Simulation summary

Crystal & Case & Theory & Remark & Result \\
\hline
the aqueous cleavage of the Si-C bond of Si(OH)2-CH2 in the ring Si(OH)2CH2(SiH2CH2) (a cluster model of SiC or SiCO) by HF & 3 further explicit waters, etchant at 1 mol/L, an alternative to the lowest path found, dissociative path & DLPNO-CCSD(T)/CBS//B3LYP-D4 plus ωB97M-V/SMD solvation & this method missed its lab check; rough, as a constrained structure stands in for a saddle & Gibbs energy barrier at 25 °C (largest rise from the reactants or any minimum reached first) 128.3 kJ/mol \\
the aqueous cleavage of the Al-Sb bond of Al(OH)2(H2O)-SbH2 (a cluster model of AlSb) by acid hydrolysis with H3O⁺ & 3 further explicit waters, etchant at 1 mol/L, hydrolysis & r2SCAN-D4/SMD//B3LYP-D4 & this method missed its lab check; the metal has fewer neighbors than in many solids, so may react far more easily than its film; the metal may hold too few waters; ωB97M-V's barriers on metals are below measured ones & Gibbs energy barrier at 25 °C (largest rise from the reactants or any minimum reached first) 33.1 kJ/mol; log10 of the Eyring rate per bond in s⁻¹ (25 °C, 1 mol/L of etchant) 7.0 \\